{"formula": "Pd₆AuPt", "sg": "P4/mmm", "xc": "LDA", "density of states within about 0.2 eV of the Fermi level [states/eV per atom]": 1.912}
{"formula": "Pt6ZnSb", "sg": "P4/mmm", "case": "-1.2% biaxial strain in the (001) plane", "xc": "TM", "density of states within about 0.2 eV of the Fermi level [states/eV per atom]": 0.529}